DFT results

compound & symmetry & case & theory & result \\
\hline
chalcopyrite CuBS$_{2}$ & - & Se substitutional on S (Se$_{\mathrm{S}}$), 1 out of 16 & DFT-r2SCAN & cell parameter a 5.008 Å; c lattice constant 9.075 Å; mean dopant-site bond length (CN = 2) 2.068 Å; relative change in volume per atom 1.181 % \\
plutonium monoantimonide (PuSb) & Fm$\bar{3}$m & (001) surface, 6.1 Å thick layer & mTASK & net spin moment 2.51 Bohr magnetons per atom \\
Ca3RhFeO6 & R-3c & neutral Fe-on-Rh antisite, 44-atom cell & DFT-HSE06 & average outward breathing displacement of the defect's nearest neighbours -0.016 Å; maximum atomic displacement in the host lattice 0.045 Å \\
FeSnPb2O6 & R3 & - & r2SCAN+rVV10 & average DOS within approximately ±0.4 eV of the Fermi level 0.214 states/eV per atom; spin polarization near E$_{F}$ 98.80 %; largest on-site spin moment 3.459 μ_B \\